Calculated properties

Te on Ge's site in diamond-cubic Ge [Fd-3m] (charge +2) was studied in r2SCAN meta-GGA, where its on-site force constant of Te (in any direction) equals 7.8 eV/Å².

Within HSE06 hybrid DFT, tellurium on the carbon site (TeC) in 4H-silicon carbide (4H phase, carbon k position, net charge +2 on the defect) (remark: from a small supercell, whose images affect the defect strongly) is found to have an on-site force constant of Te (softest direction) of 25.9 eV/Å², an on-site force constant of Te (intermediate direction) of 25.9 eV/Å² and an on-site force constant of Te (stiffest direction) of 26.3 eV/Å².